When aqueous [Fe(C2H4NO2)(OH)(H2O)3]⁺ (octahedral, sextet, ligand bound by 1 amine N and 1 carboxyl O; ligand, in any protonation state: glycinate) is calculated with ωB97M-V/SMD//B3LYP-D4 with no outer waters, the Wiberg bond order from Fe to the ligand's carboxyl O is 0.27, the Wiberg bond order from Fe to the ligand's amine N is 0.28, the Wiberg bond order from Fe to hydroxide is 0.63, the lowest Wiberg bond order from Fe to water is 0.19 and the highest Wiberg bond order from Fe to water is 0.20.